LiRu9Pd2 (P-6m2) was studied in r2SCAN, where its ΔE_f equals -0.03 eV per atom. A (001) slab of HfZrCu (Fmmm) was studied in r2SCAN, where its specific surface energy equals 1.85 J m⁻². Within r2SCAN, Fe3Se (Pmmn) is found to have a ΔE_f of -0.10 eV per atom. Within r2SCAN+rVV10, (NO)(PF6) (P1) is found to have a volume per atom of 11.3 Å³/atom. RaTl (Cmcm) was studied in r2SCAN, where its shear modulus G equals 10 GPa and its Young's modulus of elasticity equals 26 GPa. Lu2SnO (P4/nmm) was studied in r2SCAN+rVV10, where its magnetic moment equals 0.00 μB/atom. Within r2SCAN, Ca4ZrN3 (P21/m) (wavelength: 633, thickness: 10) is found to have a red–green coordinate a* of 2, a b* value of -7, a CIELAB chroma of 8, a flat-surface absorptance averaged over the solar spectrum of 63 %, a visible light transmittance of a film 10 nm thick of 65 % and a photon-energy span of the hyperbolic band of 0.93 eV. Within r2SCAN, Cd2Si2As3P (C2) is found to have a calculated energy gap of 1.38 eV. Mg8Ru5Os3B32 (Pm) was studied in r2SCAN+rVV10, where its volume per atom equals 9.3 Å³/atom. Within r2SCAN, CaCu2Si (P6_3/mmc) (spin-orbit: if heavy) is found to have a 300 K resistivity of 8-nm-wide square nanowires from r2SCAN, corrected for spin-orbit interaction where applicable of 18.0 μΩ-cm. A (010) slab of ZnInGaGeAs4 (Pc) was studied in r2SCAN, where its valence band maximum below the vacuum level equals 5.12 eV. Within HSEsol, LaSbSiO6 (P-6c2) is found to have a calculated direct band gap of 6.16 eV, a calculated E_g (with SOC) of 5.84 eV, a density ρ of 5.77 g/cc and an energy above the convex hull of competing phases of 9 meV atom⁻¹. Within optB86b-vdW, InSn2Se4 (R-3m) is found to have a calculated energy gap of 0.00 eV. Rb4Pt3S5 (P6_3/mcm) was studied in r2SCAN, where its volume per atom equals 27.1 Å³/atom. Within r2SCAN+rVV10, Sn3TeS6 (C2) is found to have a magnetic moment of 0.00 μB/atom. Within AMSET without the carriers' screening of phonons (r2SCAN's bands fitted to HSE06's, with spin-orbit coupling), Mg3HgAs16 (C2) (temperature: 300, bands: hse06, carriers: holes, doping: 19) is found to have a Seebeck coefficient calculated with AMSET at 300 K and a hole concentration of 10¹⁹ cm⁻³ of 299 μV K⁻¹, a peak thermoelectric power factor (PF) for holes calculated with AMSET at 300 K of 7.7 μW/(cm K²), a doping-optimised p-type AMSET power factor along the most favourable axis at 300 K of 22.0 μW/(cm K²), a thermoelectric power factor (PF) anisotropy ratio, best/worst axis, with hole doping optimized for the best axis (AMSET, T = 300 K) of 43.3 and a peak p-type ZT at 300 K with an assumed lattice thermal conductivity of 0.20. Within r2SCAN, with a core hole, Mn4B6O13 (I-43m) (element: O) is found to have an average O 1s binding energy (core-hole method) of 530.76 eV and a site-to-site spread in O 1s binding energy (max − min) of 0.53 eV. HfTiSi (P-62m) was studied in r2SCAN, where its density ρ equals 8.23 g/cc, its energy above the convex hull of competing phases equals -28 meV atom⁻¹, its atomization energy per atom equals 6.04 eV per atom and its D(E_F) equals 0.42 per eV per atom. Within r2SCAN, Ag2ZnSiTe4 (I-4) is found to have a density ρ of 5.69 g/cc, an energy above the convex hull of competing phases of -7 meV atom⁻¹ and an atomization energy per atom of 2.85 eV per atom. Sm2V2O7 (Fd-3m) was studied in harmonic phonons (r2SCAN+U, with PBEsol+U's Born charges), where its lowest optical phonon frequency at Γ from r2SCAN+U (negative if imaginary) equals -413 cm^-1, its r2SCAN+U maximum zone-center phonon frequency without the nonanalytic correction equals 710 cm^-1, its lowest phonon frequency at cell-doubling wave vectors (r2SCAN+U, negative if imaginary) equals -488 cm^-1, its frequency of the most unstable phonon mode from r²SCAN+U (negative, or 0 if all modes are stable) equals -488 cm^-1 and its maximum phonon frequency (r2SCAN+U) equals 727 cm^-1. A (102) slab of Ta5W4B2 (P4/mbm) was studied in r2SCAN, where its specific surface energy equals 3.09 J m⁻². Within r2SCAN+rVV10, a (100) slab of double perovskite Cs2KBiF6 is found to have a specific surface energy of 0.28 J m⁻². RbAuAl2Te4 (C2/c) (temperature: 300, mass of: Rb, mass: 39.1) was studied in Boltzmann equation in PET-MAD, on a structure that the potential relaxed and DFT didn't, with Rb's mass set to 39.1, where its orientationally averaged κ_ph at T = 300 K from the BTE with a machine-learned force field and an artificial mass for one element equals 0.26 W/m-K, its lattice thermal conductivity along the most conductive direction at 300 K from the Boltzmann transport equation (machine-learned potential, atomic mass of one element changed) equals 0.32 W/m-K, its lattice thermal conductivity along the least conductive direction at 300 K (BTE, machine-learned potential, atomic mass of one element changed) equals 0.22 W/m-K, its κ_L,max/κ_L,min at 300 K with the mass of one element altered (MLIP, BTE) equals 1.44, its MLIP-BTE mean phonon thermal conductivity κ_ph at 300 K with no isotopic disorder and the atomic mass of one element replaced equals 0.26 W/m-K and its mean relative phonon linewidth at 300 K (BTE, machine-learning potential, one element's mass changed) equals 4.17 %. ordered MgTe0.8S0.2 (I-4m2) was studied in G0W0 with spin-orbit coupling, where its calculated energy gap equals 3.68 eV.